Calculations on subsurface F interstitial in N-terminated ε-TaN(10-11) (the most weakly bound atom of an adsorbed layer of 9.5 F atoms/nm² (8 per cell), with the others left on the surface, most stable site up to 2.15 Å deep) with RPBE on rescaled rev-vdW-DF2 geometries (remark: the same calculation in rev-vdW-DF2 missed its lab check on pure metals; metastable, as a structure with another adatom moved lies lower) yield an energy relative to the F adatom of 2.85 eV.
With BEEF-vdW on rescaled rev-vdW-DF2 geometries, we obtain for interstitial fluorine just below the silicon-terminated (011) surface of IrSi (axes b < a < c, the most weakly bound atom of an adsorbed layer of 5.1 F atoms/nm² (4 per cell), with the others left on the surface, most stable site 2.15 to 4.3 Å deep) (remark: the same calculation in rev-vdW-DF2 missed its lab check on pure metals; a whole plane shifted sideways, so it may depend on the slab's size) an energy relative to the F adatom of 4.80 eV.
With rev-vdW-DF2, we obtain for subsurface interstitial F under the Si-terminated C49-TiSi2(021) surface (axes a < c < b, the most weakly bound atom of an adsorbed layer of 4.9 F atoms/nm² (4 per cell), with the others left on the surface, most stable site 2.37 to 4.73 Å deep) (remark: this method missed its lab check on pure metals; the real surface would probably be partly covered by its own adatoms) an energy relative to the F adatom of 3.98 eV.
Calculations on fluorine interstitial in the subsurface region of θ-CuAl2(001) (Al-terminated) (1.4 F atoms/nm², most stable site 2.15 to 5 Å deep) with rev-vdW-DF2 (remark: this method missed its lab check on pure metals; reference state: not fully relaxed) yield an energy relative to the F adatom of 1.26 eV.